{"compound": "thermal ALD of Ni2Si on Ni-terminated δ-Ni2Si(100) (axes b < a < c) from Ni(CH2CHCH2)2, then Si3H8", "system": "doses: 10 Pa for 2 s then 100 Pa for 10 s, with 5 s purges", "method": "a mean-field microkinetic model on r²SCAN+rVV10//rev-vdW-DF2 (worse than guessing on published processes)", "remark": "this model missed its lab check; growth from the precursor alone may be false; the precursor already loosens a ligand as it lands; the model has no sink for the precursor's carbon, so any that stays limits growth; saturation is unsure, as dense layers rebuild the surface; unlimited, CVD-like growth from an endless supply of gas, off the film's composition, with solid C favoured; the amount may depend on the film's assumed reach", "net Ni growth per cycle at 200 °C [atoms/nm²]": 42, "net Si growth per cycle at 200 °C [atoms/nm²]": 84, "net Ni growth per cycle at 300 °C [atoms/nm²]": 470, "net Si growth per cycle at 300 °C [atoms/nm²]": 940}
{"compound": "restructured bare (001) surface of monoclinic HfO₂ following uptake of 11.4 HF per nm²", "system": "simulation cell with a 1.05 nm² cross-section parallel to the surface", "method": "r²SCAN+rVV10", "remark": "a rebuilt layer, which a real surface needn't reach; from a provisional projection", "mean F-Hf ICOHP for added F bonded to 2 Hf [eV]": -4.09, "average covalent bond order ICOBI between F and Hf for newly added F bonded to 2 Hf": 0.40}
{"compound": "AlH3(NMe3) adsorbed on bare CoSi2(111), ending in a Si-Co-Si trilayer", "system": "coverage 0.91 per nm², reacted: split into AlC3H11N (on Co and Si) and H (on Co), 1 Al-H bond opened", "method": "vdW-DF2", "remark": "not checked against measurements; other products may be lower", "reactive chemisorption energy, gas-phase reference (negative = exothermic) [eV]": -1.09}
{"compound": "splitting of chemisorbed SiBr₂ into adsorbed SiBr and a bromine adatom on Si-terminated C54-type TiSi₂(111)", "method": "harmonic transition-state theory on rev-vdW-DF2", "remark": "this method missed its lab check on barriers", "log10 of the forward rate constant in s⁻¹ at 200 °C": 7.5, "log10 of the forward rate constant in s⁻¹ at 300 °C": 8.4, "log10 of the forward rate constant in s⁻¹ at 400 °C": 9.1, "300 °C reverse rate constant per site at unit coverages, log10(k/s⁻¹)": 8.2, "log10 γ at 300 °C, γ = reaction probability per gas-surface collision": 0.0}
{"compound": "Si-I", "system": "substitutional Mg, charge +1, spin 3/2, about Td symmetry, nucleus: Mg with 4 Si at 2.59 to 2.62 Å, part of the defect and with the most spin", "method": "DD-PBE0 on HSE06 geometries", "CQ(²⁵Mg) [MHz]": 0.00, "Voronoi spin population of the atom [electrons]": 0.297}
{"compound": "Si-H bond cleavage in SiH(SiH₃)₂-H (Si cluster model) by aqueous H₃PO₄", "system": "adduct-free direct pathway, 1 M etchant, 3 added explicit waters", "method": "ωB97M-V/SMD//B3LYP-D4", "remark": "this method missed its lab check; the change with temperature is unreliable", "Gibbs free energy barrier at 80 °C (largest rise from the reactants or any preceding minimum) [kJ/mol]": 123.1, "per-bond log10 TST rate (rate in s⁻¹) for 1 M etchant at T = 80 °C": -5.3, "Gibbs free energy barrier at 160 °C (largest rise from the reactants or any preceding minimum) [kJ/mol]": 137.9, "per-bond log10 TST rate (rate in s⁻¹) for 1 M etchant at T = 160 °C": -3.7}
{"compound": "the reaction AlH(N(CH3)3)* → Al(N(CH3)3)* + H* on Ni(111)", "method": "optB88-vdW//rev-vdW-DF2", "remark": "the same calculation in rev-vdW-DF2 missed its lab check", "activation energy from the adsorbed reactant [eV]": 0.03}
{"compound": "amorphous Ga-Zn oxide (Ga:Zn = 1:1)", "system": "Ga atom (bonded to 5 O at 1.87 to 2.09 Å), defect-free, quenched sample 2", "method": "r²SCAN with semicore states", "remark": "such values missed their lab check; a learned potential made the glass", "⁷¹Ga quadrupole coupling constant (C_Q) [MHz]": -25.9}
{"compound": "two-atom system of uncharged La and Hg in free space", "system": "lowest-energy state found, with respect to the isolated atoms", "method": "scalar-relativistic CCSD(T)", "remark": "not checked against measurements", "V(r = 0.45 Å) [eV]": 6596.1, "V(r = 0.5 Å) [eV]": 4784.4, "V(r = 0.6 Å) [eV]": 2652.9, "V(r = 0.7 Å) [eV]": 1534.4, "V(r = 0.8 Å) [eV]": 932.3, "V(r = 0.9 Å) [eV]": 580.0}
{"compound": "β-Si₃N₄(0001) with NH₂ and NH coverages of 6.0 and 6.0 nm⁻²", "system": "band of the symmetric N-H stretch of NH2 bonded to Mo (one mode per cell) at the reacting site after the step N-MoCl4* + NH3 → N-MoCl3(NH2)* + HCl (earlier: MoCl5 binds at N-H and loses Cl as HCl; one surface proton had also moved), cell covering 1.5 square nanometres", "method": "rev-vdW-DF2", "remark": "not checked against measurements; the product may have lower forms", "IR intensity per cell with the field normal to the surface [km/mol]": 3.2}
{"compound": "non-crystalline In–Ga–Zn oxide with [In]:[Ga]:[Zn] = 10:1:1", "system": "In atom (neighbours O at 2.08, 2.08, 2.09, 2.20 and 2.21 Å; nearest metal Zn at 3.02 Å; 4.16 Å from the defect) at an O vacancy (charge +1; the missing O was bonded to 2 Ga and 1 Zn; nearest metals Ga at 1.8 Å, Ga at 1.9 Å, Zn at 2.1 Å, Ga at 3.2 Å and In at 3.5 Å)", "method": "LAK on r²SCAN geometries", "remark": "a learned potential made the glass; it may ionize in a larger cell; this form is never the stable one in HSE06", "s contribution to the local spin moment in the PAW sphere [electrons]": 0.005, "p-orbital spin population in the atom's PAW sphere [electrons]": 0.004, "nd↑ − nd↓ in the atom's PAW sphere [electrons]": 0.001}
{"compound": "non-crystalline In–Ga–Zn oxide with [In]:[Ga]:[Zn] = 5:1:6", "system": "O atom (bonded to 2 In and 1 Zn; to 3 In and 1 Zn without the defect; 3.11 Å from the defect) at interstitial H (charge +1; as a hydroxyl; nearest metals Zn at 2.5 Å, Zn at 2.6 Å, In at 2.7 Å, In at 3.0 Å and Zn at 3.3 Å)", "method": "HSE06 on r²SCAN geometries", "remark": "such values missed their lab check; a learned potential made the glass", "¹⁷O quadrupole coupling constant (C_Q) [MHz]": 4.75}
{"compound": "the aqueous cleavage of the Si-Br bond of Si(SiH3)3-Br (a cluster model of silicon after a halogen's etch) by water (helped by HF)", "system": "3 further explicit waters, etchant at 1 mol/L, associative path", "method": "DLPNO-CCSD(T)/CBS//B3LYP-D4 plus ωB97M-V/SMD solvation", "remark": "this method missed its lab check", "complexation free energy at 25 °C (reactant complex minus separated reactants) [kJ/mol]": 36.0, "Gibbs energy of the addition intermediate at 25 °C measured from the isolated reactants [kJ/mol]": 37.2, "ΔG of the product complex vs. separated reactants (25 °C) [kJ/mol]": 25.2}
{"compound": "N-loss channel forming CBr⁻ in DEA to gaseous BrCN", "system": "parent molecule: cyanogen bromide", "method": "PBE0-D3(BJ)//ωB97X-D3(BJ)", "remark": "not checked against measurements", "thermodynamic threshold (T = 0 K) [eV]": 6.46}
{"compound": "tetragonal (P42/nmc) HfO2 with uncompensated vacancies on 3.12% of the O sites", "system": "clamped to the polar phase's (111) plane at +2% biaxial strain, in its own lowest orientation, Hf32O62 cell", "method": "PBEsol", "remark": "not checked against measurements; the tetragonal cell is distorted, and is tetragonal only on average", "short lattice constant of the pseudocubic cell [Å]": 5.053, "pseudocubic lattice parameter bpc, with apc ≤ bpc ≤ cpc [Å]": 5.080, "longest pseudocubic axis [Å]": 5.196}
{"compound": "interstitial F in amorphous Ga2O3", "system": "at a site where it rests at charge -1 as a fluoride ion, with F bonded to Ga at 2.01 Å, Ga at 2.02 Å, Fermi level at the conduction band minimum, against ½F2", "method": "r2SCAN", "remark": "a learned potential made the glass; not checked against measurements; one site in one model", "energy required to form the defect in charge state -1 [eV]": -3.90}
{"compound": "Ni substituting for one Si atom in the top layer of the Co/Si-terminated CoSi(100) surface", "method": "rev-vdW-DF2", "remark": "this method missed its lab check on pure metals; magnetic, but relaxed without spin", "segregation energy ΔE_seg referenced to a like site 4.4 Å beneath the surface (negative values favour this site) [eV]": 0.16}
{"compound": "interstitial H near the interface of amorphous SiO2 on amorphous InGaZnO4", "system": "0.3 Å into the amorphous SiO2 from interface 2, bonded to 1 O at charge +1, bonded to 1 In + 1 Zn at charge -1", "method": "r2SCAN", "remark": "one site in one model; one charge is only metastable; its depth differs with its charge; the same calculation in HSE06 missed its lab check", "+1/-1 CTL referenced to the VBM of amorphous InGaZnO₄ [eV]": 2.49}
{"compound": "gaseous CoH(CO)4", "system": "name: tetracarbonylhydridocobalt", "method": "binary-encounter-Bethe (BEB) theory on Hartree-Fock orbitals with an ωB97M-V threshold", "remark": "not checked against measurements; its ionization threshold is unsure; Hartree-Fock's electronic state may differ from DFT's", "Maxwell-averaged electron ionisation rate coefficient ⟨σv⟩ at Te = 2 eV [m³/s]": 2.5e-16, "Maxwell-averaged electron ionisation rate coefficient ⟨σv⟩ at Te = 3 eV [m³/s]": 1.7e-15, "Maxwell-averaged electron ionisation rate coefficient ⟨σv⟩ at Te = 5 eV [m³/s]": 1.1e-14, "Maxwell-averaged electron ionisation rate coefficient ⟨σv⟩ at Te = 10 eV [m³/s]": 6.7e-14}
{"compound": "Zn2SnO4", "space_group": "P4122", "system": "In on Zn's site, on the 4a site with 6 O neighbours at a mean 2.13 Å, with the pure elements as reservoirs", "method": "rev-vdW-DF2 with HSE06 band edges", "remark": "not checked against measurements", "formation energy ΔEf with the Fermi level at the center of the bandgap [eV]": -0.80, "favored charge state for the Fermi level at the gap center [e]": 1}
{"compound": "CCH2CH2CCCHCHC adsorbed on Ru(0001)", "method": "optB88-vdW//rev-vdW-DF2", "remark": "the same calculation in rev-vdW-DF2 missed its lab check", "formation energy relative to CH₄(g) and H₂(g) [eV]": 6.83}
{"compound": "an isolated pair of neutral Al and Ca atoms", "system": "lowest electronic state found, relative to the separate atoms", "method": "scalar-relativistic CCSD(T)", "remark": "not checked against measurements", "V(r = 1.8 Å) [eV]": 5.717, "V(r = 2 Å) [eV]": 3.171, "V(r = 2.2 Å) [eV]": 1.637, "V(r = 2.4 Å) [eV]": 0.762, "V(r = 2.6 Å) [eV]": 0.214}
{"compound": "non-crystalline In–Ga–Zn oxide with [In]:[Ga]:[Zn] = 1:2:1", "system": "O atom (bonded to 2 In and 1 Zn; 3.26 Å from the defect) at an O vacancy (charge 0; the missing O was bonded to 3 Ga; nearest metals Ga at 1.6 Å, Ga at 1.6 Å, Ga at 2.4 Å, Ga at 3.2 Å and Zn at 3.4 Å)", "method": "LAK on r²SCAN geometries", "remark": "such values missed their lab check; a learned potential made the glass", "¹⁷O quadrupole coupling constant (C_Q) [MHz]": 4.96}
{"compound": "aq. reaction producing PH₃ + GaCl₂(OH)(H₂O) from H₂O + GaCl₂(PH₂)(H₂O)", "system": "1 mol dm⁻³ in pure water, undissociated forms, no explicit solvent", "method": "ωB97M-V/C-PCM//B3LYP-D4", "remark": "checked against only a few measurements", "G(products) − G(reactants) at 25 °C [kJ/mol]": -12.3}